{"formula": "Ba2CuO2At", "sg": "Pmmn", "xc": "r2SCAN+rVV10", "formation energy [eV/atom]": -2.08}
{"formula": "TmAsS", "sg": "Pnma", "xc": "r2SCAN meta-GGA", "formation energy [eV/atom]": -1.77}
{"formula": "TlPd2Te3", "sg": "R-3m", "xc": "r2SCAN+rVV10", "formation energy [eV/atom]": -0.38}
{"formula": "YPaO4", "sg": "I41/amd", "xc": "r2SCAN+rVV10", "formation energy [eV/atom]": -4.08}